First-principles data

La2CdO4 (space group Pnma) was studied in a fit to the RPA's screening (on r²SCAN's bands), where its inverse range of the screening equals 1.31 Å⁻¹.
AlPO4 (space group No. 180) was studied in a fit to the RPA's screening (on r²SCAN's bands), where its inverse range of the screening equals 1.35 Å⁻¹.
Within a fit to the RPA's screening (on r²SCAN's bands), Na7Al3O8 (space group No. 2) is found to have an inverse range of the screening of 1.29 Å⁻¹.